Calculated properties

| compound | symmetry | case | functional | result |
|---|---|---|---|---|
| orthorhombic TcPd2 | Immm | - | PBEsol | mean atomic volume 14 Å^3/atom |
| RbNbSe2S | Cmc21 | - | HSE06 | calculated electronic band gap 0.0 eV |
| tetragonal Li2CoAs | P4/nmm | - | r2SCAN | highest magnetic moment on any atom 1.35 μB; magnetization 0.00 T; absolute value of the spin polarization at E_F 0.0 %; energetic preference for ferromagnetism over the lowest-lying alternative ordering -4.6 meV per magnetic atom |
| hexagonal Li2PdPt | P-6m2 | wavelength: 633, thickness: 10 | PBE, for the best-conducting or the mean polarisation | lowest plasmon energy for the electric field along the most conductive direction or averaged over directions 7.69 eV |